compound & symmetry & method & result \\
\hline
monoclinic Ni$_{2}$PdCl$_{6}$ & P2/c & DFT (PBE) & volumetric mass density 3.28 g/cm^3; energy relative to competing phases 67 meV/atom; energy of cohesion 2.99 eV atom⁻¹ \\
Cs5IBr4 & C2/m & rev-vdW-DF2 & net magnetic moment μ 0.00 μ_B/atom \\